4H-SiC, Mn substituting for Si (site 2 of 2), 1 in 16
functional: r2SCAN meta-GGA
calculated maximum gap around the Fermi energy: 0.538 eV
calculated energy gap between occupied and unoccupied states: 0.000 eV
experiment: undoped SiC (4H, P63mc): band gap 3.23 eV (indirect)

Mo8Ta(110) in I4/mmm, 13.3 Å film
functional: r2SCAN meta-GGA
avg. NN distance rNN: 2.686 Å
film thickness t from the outermost nuclear positions: 11.10 Å
shortest nearest-neighbor distance: 2.655 Å

MnSbTe in P3m1, freestanding sheet, 1 layer
functional: rev-vdW-DF2+SOC
DOS near EF (about ±0.2 eV): 0.556 states/eV per atom
largest atomic spin magnetic moment: 2.933 Bohr magnetons
largest absolute orbital contribution to an atom's magnetic moment: 0.053 Bohr magnetons

NpSbSe in P4/nmm
functional: HSE06 hybrid DFT
DOS near EF (about ±0.4 eV): 0.107 states/eV per atom
degree of spin polarisation around EF: 56.95 %
largest atomic spin magnetic moment: 3.685 Bohr magnetons

Fe2Ti4As3, (010) slab, about 11 Å thick ({10-10} on the underlying hexagonal axes), with Zr for the outermost Ti
functional: optPBE-vdW
DOS near EF (about ±0.2 eV): 0.887 states/eV per atom
degree of spin polarisation around EF: -21.50 %
largest atomic spin magnetic moment: 2.077 Bohr magnetons

Ba3SiI2 in Fddd, (010) surface, 10.4 Å film
functional: HISS
calculated direct gap Eg,dir: 0.871 eV

PdPtRuTa in Pmmm, neutral Pd monovacancy, 32-atom cell
functional: r2SCAN meta-GGA
DOS near EF (about ±0.4 eV): 0.584 states/eV per atom

Fe6Pt2PdNi in P4mm, Ga substituting for Pt (site 2 of 2), 25% Ga
functional: r2SCAN meta-GGA
unit cell dimension a: 2.684 Å
lattice parameter c: 17.95 Å
mean dopant–neighbour distance over the 12 closest atoms: 2.690 Å
ΔV_atom/V_atom: -0.802 %

Pt4IrSc5(101) in P4/mmm, 12.8 Å film
functional: r2SCAN meta-GGA
vacuum work function: 3.63 eV

Al4N2AsP in Cc
functional: SevenNet-l3i5 (machine-learned potential)
ΔHf: -0.69 eV atom⁻¹

Rh8V, (100) slab, about 8 Å thick ({110} on the underlying cubic axes), with Ir for the outermost Rh
functional: BEEF-vdW
vacuum work function: 5.12 eV

AuBa2 in I4/mcm, neutral Au monovacancy, 24-atom cell
functional: r2SCAN meta-GGA
average displacement of first-nearest-neighbor atoms away from the defect site: 0.042 Å
largest displacement magnitude among host-lattice atoms: 0.096 Å